Simulation summary

Calculations on SrCa₂GeO [P4/mmm, #123] with r2SCAN yield a permittivity at 633 nm (ε1) of 8.9 and a permittivity at 633 nm (ε2) of 8.7.

Calculations on La₆CBi₂N [Fm3̄m, #225] with r2SCAN+rVV10 yield an absorption of a small sphere in water (400 to 700 nm) of 16 μm²/μm³ and an absorption of a small sphere in water (700 to 1350 nm) of 12 μm²/μm³.

With r2SCAN+U, we obtain for Na₄Co₇O₁₄ (sodium cobalt oxide) [P6̄, #174] an electron density of states mass of 14 m_e, an effective density of conduction states at 300 K of 1.3e+21 per cm³, a distance to the next conduction band of its spin of 0.02 eV, a hole mass of 11 m_e, a hole density of states mass of 7.0 m_e and an effective density of valence states at 300 K of 4.7e+20 per cm³.

With r2SCAN+U, we obtain for KSrFeCmO₆ [F4̄3m, #216] a calculated band gap with spin-orbit coupling of 0.31 eV.

Calculations on Pr₂GaSbO₇ [Imma, #74] with r2SCAN yield a volume of 13 Å³/atom.

With r2SCAN, we obtain for Ca₆MgGa₅ intermetallic [Cmmm, #65] a mean Bader basin volume (Ca) of 15.3 Å³, a mean Bader basin volume (Mg) of 22.9 Å³ and a mean Bader basin volume (Ga) of 37.3 Å³.

Calculations on SrLa₂Cr₂O₇ (strontium lanthanum chromium oxide) [I4/mmm, #139] with r2SCAN+U yield a bulk modulus of 168 GPa.

With r2SCAN, we obtain for MgTiIrPt [F-43m] a states at the Fermi level per eV per atom of its element (Ti 3d) of 0.82, a states at the Fermi level per eV per atom of its element (Ir 5d) of 0.65 and a states at the Fermi level per eV per atom of its element (Pt 5d) of 0.58.

Calculations on Eu₂HI₂F [P4̄m2, #115] with r2SCAN+rVV10 yield an electron density of states mass of 0.67 m_e, an effective density of conduction states at 300 K of 1.4e+19 per cm³, a distance to the next conduction band of its spin of 0.63 eV, a distance to the conduction bottom of the other spin of 0.52 eV, a distance to the next valence band of its spin of 0.00 eV and a distance to the valence top of the other spin of 2.78 eV.

With r2SCAN+rVV10, we obtain for YICl [C2/m, #12] a calculated least direct gap of 0.76 eV and a calculated band gap with spin-orbit coupling of 0.67 eV.

Calculations on C₉H₁₁FN₂O₅ [P2₁, #4] with r2SCAN+rVV10 yield a mean Bader basin volume (C) of 6.8 Å³, a mean Bader basin volume (H) of 4.9 Å³, a mean Bader basin volume (O) of 16.1 Å³, a mean Bader basin volume (N) of 12.6 Å³ and a mean Bader basin volume (F) of 15.2 Å³.

Calculations on Nb5B2S2 [Cmce] with r2SCAN yield a resistivity times mean free path along worst axis of 28.3 ×10⁻¹⁶ Ω m².